Computed values

compound  case  theory  remark  BE(C 1s) relative to E_vac of the surface prior to adsorption (single-line experimental calibration) [eV]
(-111)-oriented monoclinic HfO₂ after surface hydroxylation (2.3 × 10¹⁴ terminal and 2.3 × 10¹⁴ bridging OH groups/cm²)  C atom (in C3H8AlO2; bonded to H, O and 2 C) of the adsorbed product of the step O-AlMe(OiPr)* + H2O → O-Al(OH)(OiPr)* + CH4 (earlier: AlMe2(OiPr) monomer binds at O-H and loses Me as CH4), at a coverage of 0.76/nm²  PBEsol ΔSCF on r²SCAN+rVV10 geometries  its lab check passed, but had no case like this; the product may have lower forms  291.58